According to r²SCAN+D3(BJ), a sheet of USb2O6 (space group C2/m) (1 layer) has an ionization energy of 6.6 eV.
At the r²SCAN level, the (100) surface of Ca2Ag3In2 (space group C2/m) (10.2 Å film) shows a vacuum work function of 3.4 eV.